{"formula": "carbon (C)", "sg": "Fd-3m", "case": "substitutional tellurium dopant (Te_C), net charge: +1, unpaired electrons: 1", "xc": "HSE06 hybrid DFT", "remark": "from a small supercell, whose images affect the defect strongly", "distance from Te to C (the 2 nearest C) [Å]": 1.88, "stretching force constant between Te and C (the 2 nearest C) [eV/Å²]": 31.4, "distance from Te to C (the 3rd nearest C) [Å]": 1.89, "stretching force constant between Te and C (the 3rd nearest C) [eV/Å²]": 24.6, "distance from Te to C (the 4th nearest C) [Å]": 1.91, "stretching force constant between Te and C (the 4th nearest C) [eV/Å²]": 29.0}